Simulation summary

| formula | symmetry | system | functional | remark | result |
|---|---|---|---|---|---|
| MgCd₂Zn₃Te₆ | Pmm2 | - | HSE | - | computed lowest direct bandgap 2.020 eV |
| ScPt2In | P4/mmm | - | GGA-PBEsol | doubtful | mean magnitude of the group velocity on the Fermi surface 5.672 10⁵ m/s |
| K₂SnH₆ | Fm3̄m | - | r2SCAN+SOC | - | atomic volume 15.4 Å³ per atom |
| Cs₂ZnGeCl₆ | Fm3̄m | - | LDA | - | harmonic mean of the directional hole effective masses 0.554 m₀; G_Hill 21.29 GPa; polycrystalline Young's modulus (Hill) 54.85 GPa; ν_VRH 0.288; longitudinal acoustic velocity (polycrystalline average) 4.199 km/s |
| Li₃SbSeS₃ | Cm | - | PET-OMat-S+D3(BJ) (machine-learned potential) | - | incompressibility 34 GPa |
| Cu₂CaSiS₄ | I4̄2m | - | AK13 | - | harmonic mean of the directional hole effective masses 1.200 m₀ |
| Zn4HgS5 | R3m | - | GGA-PBEsol | - | θD from the mean sound velocity 292.5 K |
| Mg3ZnSi2O8 | Cm | - | GGA-PBEsol | - | average ε∞ 3.575; directionally averaged long-wavelength refractive index 1.891 |
| MoPd₃ | P6₃/mmc | - | GGA-PBEsol | - | electron-phonon resistivity at 300 K 18.4 μΩ-cm |
| CuAlSn2O6 | R3 | - | HSE | - | atomic volume 10.8 Å³ per atom |
| NaLiBF5 | C2/c | - | PET-MAD-S 1.6 (machine-learned potential) | doubtful: the cell and its end members may not have kept one structure | Li₂BF₅–Na₂BF₅ mixing energy (I41/amd endmembers as reference) -0.662 meV atom⁻¹ |
| monoclinic HfO₂ | - | +3% axial strain along [001] at fixed cross-section | r²SCAN | - | maximum distance from O to its first-shell neighbors 2.288 Å |